Calculated properties

We ran r²SCAN+rVV10 with HSE06 band edges on Pm-3m SrHg(100) on Fm-3m NaCl(100) (remark: this method failed a lab check: a barrier's change between two metals on one substrate) and found that its Ec − EF at the interface is 0.714 eV and its EF − Ev at the interface is 5.97 eV.
When In0.1875Al0.75Ga0.0625As/GaAs0.8125P0.1875 on GaAs(001) is calculated with HSE06 + SOC, the Ec(GaAs0.8125P0.1875) - Ec(In0.1875Al0.75Ga0.0625As) is -0.0839 eV, the Ev(In0.1875Al0.75Ga0.0625As) - Ev(GaAs0.8125P0.1875) is -0.297 eV, the computed energy gap of In0.1875Al0.75Ga0.0625As is 1.84 eV and the computed energy gap of GaAs0.8125P0.1875 is 1.46 eV.
When an AlGaN2(010) [Pmc21] [wurtzite (10-10)]/MgAl2C2(10-11) [P-3m1] junction is calculated with r²SCAN+rVV10 with HSE06 band edges, the Ev(AlGaN2) - Ev(MgAl2C2) is -2.28 eV and the Ec(AlGaN2) - Ec(MgAl2C2) is -0.420 eV.
We ran r²SCAN+rVV10 on a film of TaB2(0001) [P6/mmm] on AuSn4(010) [Ccce], coincidence cell 2 and found that its separation work is 3.15 J/m², its minimum distance across the interface d_min is 2.87 Å and its ΔΦ (TaB2 relative to AuSn4) is 0.550 eV.
We ran r²SCAN+rVV10 on Li(110) bonded to C-terminated Ti3AlC(001) and found that its ideal work of separation (W_sep) is 1.95 J/m², its Wad (capped at 2γ_metal) is 1.10 J/m², its contact angle θ is 0 ° and its separation between the metal and substrate slabs is 2.05 Å.
When a film of Bi2O3(010) [P21/c] on GdNbO4(010) [C2/c], coincidence cell 2 is calculated with r²SCAN+rVV10, the separation work is 0.527 J/m², the minimum distance across the interface d_min is 2.29 Å and the interface dipole is -0.716 eV.
When P-4m2 AlInP2(112) [zincblende (110)] on I-42d CuInSe2(110), fit 2 is calculated with r²SCAN+rVV10, the separation work is 1.49 J/m², the minimum distance across the interface d_min is 2.23 Å and the interface dipole is -0.0222 eV.
When a film of InGaAs2(001) [P-4m2] [zincblende (100)] on ZnSiAs2(101) [I-42d] is calculated with r²SCAN+rVV10, the separation work is 1.19 J/m², the minimum distance across the interface d_min is 2.40 Å and the interface dipole is -0.144 eV.
When a film of Ca(100) [Fm-3m] on Sr3Ti2O7(001) [I4/mmm] is calculated with r²SCAN+rVV10, the minimum distance across the interface d_min is 2.21 Å and the interface dipole is 1.46 eV.
We ran r²SCAN+rVV10 on a film of Pt(111) [Fm-3m] on SmRh(111) [Pm-3m] and found that its separation work is 3.87 J/m², its minimum distance across the interface d_min is 2.68 Å and its ΔΦ (Pt relative to SmRh) is 1.99 eV.
We ran r²SCAN+rVV10 on a film of ZnS(110) [F-43m] on Sc2Se3(001) [Fddd] and found that its separation work is 1.07 J/m², its minimum distance across the interface d_min is 2.44 Å and its interface dipole is 0.392 eV.
We ran r²SCAN+rVV10 on a Ni(100) contact to single-layer ZrSe3 (remark: the sheet didn't stay whole) and found that its unrelaxed interfacial cleavage energy is 2.32 J/m², its sheet-to-surface distance is 1.97 Å, its work function Φ of the contact is 5.03 eV and its shift of the vacuum level caused by the 2D overlayer is -0.143 eV.
When BaAg5(10-10) [P6/mmm]/BaTiO3(210) [P4mm] is calculated with r²SCAN+rVV10 with HSE06 band edges (remark: this method failed a lab check: a barrier's change between two metals on one substrate), the Ec − EF at the interface is 0.0503 eV and the EF − Ev at the interface is 3.23 eV.
We ran r²SCAN on Lu3Si5 on Ge(110) and found that its interfacial energy σ is 0.0947 J/m².
We ran r²SCAN+rVV10 with HSE06 band edges on a NaLuS2(0001) [R-3m]/Bi2O2Se(101) [I4/mmm] junction and found that its Ev(NaLuS2) - Ev(Bi2O2Se) is 0.00255 eV and its Ec(NaLuS2) - Ec(Bi2O2Se) is 2.30 eV.
We ran r²SCAN+rVV10 on Pm-3m NbRh3(100) on R-3m TlBiS2(10-14) (remark: this method failed a lab check: work of separation) and found that its separation work is 2.82 J/m².